GAM predicts that CuInSn (R3̄m) has an atomic volume of 23.4 Å³/atom.

DFT-PBEsol predicts that rock-salt zirconium mononitride (+2.4% [001] uniaxial strain, lateral dimensions fixed) has an electron-phonon resistivity at 300 K of 12.7 uOhm cm. In experiments on unstrained ZrN (fcc, Fm-3m), the resistivity is 21 μΩ cm.

PBEsol+DMFT gives Mn₆FeCoNi₄ (I4/mmm) a theoretical VBM–CBM gap of 0.00 eV.

DFT-PBEsol predicts that Cu₄AlGaS₆ (Cm) (remark: without LO-TO splitting) has a top zone-centre optical mode of 439 cm⁻¹.

TASK gives Sr₂AgAuBi₂ (Cm) a density of states N(E) averaged over approximately EF ± 0.4 eV of 0.042 states/eV per atom.

DFT-r2SCAN predicts that stannite-type Cu₂ZnGeTe₄ has a lattice parameter a of 6.026 Å, a c of 11.99 Å, a mass density of 5.918 g/cc, an average nearest-neighbor distance of 2.580 Å, a minimum distance from Cu to its nearest neighbors of 2.554 Å and a longest Cu–X distance (X = first-shell neighbor) of 2.554 Å. When Cu2ZnGeTe4 (I-42m) is measured, a = 5.999 Å (reported as stannite, Cu/Zn disorder likely, X-ray diffraction) and the density is 6.067 g/cm³ (stannite, 300 K, X-ray).

DFT-r2SCAN predicts that BaCaMgTe₃ (Cmcm) (biaxially strained by -1.5% in the (100) plane) has a total energy per atom referenced to zero strain of 2.309 meV atom⁻¹ and a direction-averaged in-plane stress σip (positive for tension) of -0.723 GPa.

DFT-r2SCAN gives LaRh₂Zn₄ (I4/mmm) a phonon resistivity ρph perpendicular to c at T = 300 K of 25.46 uOhm cm, a c-axis electron-phonon resistivity at 300 K of 50.65 uOhm cm, a λep of 0.479 and a 300 K electron mean free path of 5.357 nm.